When cubic Mg2NiZn [Fm-3m] is calculated with PET-OMat-S (machine-learned potential), the lowest ω_opt(Γ) (< 0 if imaginary) is 99.74 1/cm.